DFT results

Within DFT-PBEsol, the marcasite-type NiSe2(100) surface (4.8 Å slab) is found to have a near-Fermi-level density of states (DOS, window half-width ≈ 0.2 eV) of 0.968 states/eV per atom.
Within r2SCAN-L, a (001) film of Y3Sc2 (about 8 Å thick ({11-21} on the underlying hexagonal axes), with La for the outermost Sc) is found to have a near-Fermi-level density of states (DOS, window half-width ≈ 0.2 eV) of 1.731 states/eV per atom.
VHf2NbC4 (C2/m) was studied in GAM, where its near-Fermi-level density of states (DOS, window half-width ≈ 0.2 eV) equals 0.404 states/eV per atom.
Within DFT-PBEsol, the Ni4Co4Mn(100) surface (I4/mmm, tetragonal) (14.8 Å slab) is found to have a near-Fermi-level density of states (DOS, window half-width ≈ 0.2 eV) of 1.276 states/eV per atom, a spin polarization near EF of -50.37 % and a largest local spin magnetic moment μ_spin of 2.987 μ_B.